Crystal & Symmetry & Theory & Result \\
\hline
epsilon-dititanium nitride & - & r²SCAN & electrons per atom (filled shells, Ti 3d) 2.8; band centre from the Fermi level (filled shells, Ti 3d) -2.08 eV; electrons per atom (filled shells, N 2p) 4.1; band centre from the Fermi level (filled shells, N 2p) -5.36 eV \\
K$_{3}$Os$_{2}$P$_{3}$ & P2$_{1}$/m & r²SCAN & electrons per atom (filled shells, K 3p) 6.0; band centre from the Fermi level (filled shells, K 3p) -15.54 eV; electrons per atom (filled shells, Os 5d) 7.2; band centre from the Fermi level (filled shells, Os 5d) -3.29 eV; electrons per atom (filled shells, P 3p) 3.9; band centre from the Fermi level (filled shells, P 3p) -3.81 eV \\
TlCuGaF6 & C2 & r²SCAN+U & electrons per atom (filled shells, Tl 6s) 1.9; band centre from the valence band top (filled shells, Tl 6s) -1.39 eV; electrons per atom (filled shells, Tl 6p) 0.3; band centre from the valence band top (filled shells, Tl 6p) -3.17 eV; electrons per atom (filled shells, Cu 3d) 9.1; band centre from the valence band top (filled shells, Cu 3d) -3.08 eV \\
La5Pt2As & I4/mcm & r²SCAN & electrons per atom (filled shells, La 5d) 2.1; band centre from the Fermi level (filled shells, La 5d) -2.11 eV; electrons per atom (filled shells, La 4f) 0.2; band centre from the Fermi level (filled shells, La 4f) -2.01 eV; electrons per atom (filled shells, Pt 5d) 8.8; band centre from the Fermi level (filled shells, Pt 5d) -3.71 eV \\
Zr$_{4}$C$_{2}$As & Cmcm & r²SCAN & electrons per atom (filled shells, Zr 4d) 2.9; electrons per atom (filled shells, C 2p) 3.3; band centre from the Fermi level (filled shells, C 2p) -3.11 eV; electrons per atom (filled shells, As 4s) 1.5; band centre from the Fermi level (filled shells, As 4s) -11.92 eV; electrons per atom (filled shells, As 4p) 3.8 \\
La$_{3}$Fe$_{2}$Sn$_{4}$ & C2/m & r²SCAN & electrons per atom (filled shells, Sn 5s) 1.4; band centre from the Fermi level (filled shells, Sn 5s) -7.46 eV; electrons per atom (filled shells, Sn 5p) 2.9; band centre from the Fermi level (filled shells, Sn 5p) -2.24 eV \\
C$_{5}$H$_{16}$N$_{2}$O$_{11}$S$_{2}$U & P-1 & r²SCAN+rVV10 & electrons per atom (filled shells, U 5f) 2.6; band centre from the valence band top (filled shells, U 5f) -1.84 eV; electrons per atom (filled shells, C 2p) 3.0; band centre from the valence band top (filled shells, C 2p) -4.84 eV; electrons per atom (filled shells, O 2p) 4.8; band centre from the valence band top (filled shells, O 2p) -2.69 eV \\
LaCu$_{2}$ZnGa & I-4m2 & r²SCAN & electrons per atom (filled shells, Zn 3d) 10; band centre from the Fermi level (filled shells, Zn 3d) -7.38 eV; electrons per atom (filled shells, Ga 4s) 1.4; band centre from the Fermi level (filled shells, Ga 4s) -6.33 eV; electrons per atom (filled shells, Ga 4p) 2.7; band centre from the Fermi level (filled shells, Ga 4p) -2.55 eV \\
BiCrO$_{4}$ & Fddd & r²SCAN+U & electrons per atom (filled shells, O 2p) 4.8; band centre from the Fermi level (filled shells, O 2p) -4.32 eV \\
Ba$_{8}$RuAg$_{2}$ & C2/m & r²SCAN+rVV10 & electrons per atom (filled shells, Ba 5p) 6.0; band centre from the Fermi level (filled shells, Ba 5p) -14.32 eV; electrons per atom (filled shells, Ru 4d) 8.4; band centre from the Fermi level (filled shells, Ru 4d) -1.43 eV; electrons per atom (filled shells, Ag 4d) 9.9; band centre from the Fermi level (filled shells, Ag 4d) -4.92 eV \\
Pd7InSb2As2 & I4/mmm & r²SCAN & electrons per atom (filled shells, Sb 5s) 1.8; band centre from the Fermi level (filled shells, Sb 5s) -9.20 eV; electrons per atom (filled shells, Sb 5p) 3.1; band centre from the Fermi level (filled shells, Sb 5p) -3.18 eV; electrons per atom (filled shells, As 4s) 1.7; band centre from the Fermi level (filled shells, As 4s) -11.36 eV \\
KYMgBr6 & P-31c & r²SCAN+rVV10 & electrons per atom (filled shells, K 3p) 6.0; band centre from the valence band top (filled shells, K 3p) -11.57 eV; electrons per atom (filled shells, Y 4d) 1.6; electrons per atom (filled shells, Br 4p) 5.6; band centre from the valence band top (filled shells, Br 4p) -1.10 eV \\